{"formula": "Cd3MgZn2Te6", "sg": "P31m", "xc": "LDA", "Debye temperature (elastic) [K]": 184.2}
{"formula": "InGa2P2As", "sg": "Imm2", "xc": "PET-OMat-S (machine-learned potential)", "Debye temperature (elastic) [K]": 330.4}
{"formula": "In3Ga3P2As4", "sg": "C222", "xc": "MACE-MPA-0 (machine-learned potential)", "Debye temperature (elastic) [K]": 265.3}
{"formula": "ordered Si0.25Ge0.75", "sg": "P-4m2", "xc": "WC", "Debye temperature (elastic) [K]": 385.2}